amorphous Sn-Zn oxide (Sn:Zn = 1:1)
functional: r²SCAN
remark: a learned potential made the glass; not checked against measurements
average Sn-O bond length: 2.081 angstrom
average Zn-O bond length: 2.031 angstrom
mean first-shell coordination number of Sn: 5.79
mean first-shell coordination number of Zn: 4.35
mean first-shell coordination number of O: 3.38